Crystal  Space group  System  Method  Remark  Result
Ge1 Pd2 Si1 Ti2  R3m  +2.4% biaxial strain in the (0001) plane  r2SCAN  -  V/N 17 A^3/atom
As1 Ca1 Cd1 Sb1 Sr1  Cmc21  -2% uniaxial strain along [100]  HSE06  -  longest Sb bond length in the first coordination shell 3.385 Å; mean transverse strain ε_trans 0.660 %
RbPS2  Cc  -  Hartree-Fock  -  V/N 36 A^3/atom
F6 Y1 Zr1  Fm-3m  -  PET-OMAD-S (machine-learned potential)  without LO-TO splitting  highest optical phonon frequency at Γ 574 cm⁻¹
SrInF6  Fm-3m  on the lattice of CaInF6  r2SCAN  -  lowest optical phonon frequency at Γ (imaginary shown as negative) -85.40 cm⁻¹
In2GaAs2Sb  P-3m1  +1.12% shear strain between [0001] and [1-100]  HISS+SOC  -  calculated energy gap 0.0 eV
Ir1 Se4 Sn1  C2/m  -1.6% biaxial strain in the (100) plane  r2SCAN+D3(BJ)  -  lattice parameter a 11.64 Å; unit cell dimension b 3.654 Å; c lattice constant 6.541 Å; mass density 7.652 g/cc; ⟨d_NN⟩ 2.509 Å; shortest Sn–neighbor distance in the first coordination shell 2.670 Å
Al3 Cu2  P-3m1  -  OFR2  -  N(E) within ~0.4 eV of E_F 0.241 states/eV per atom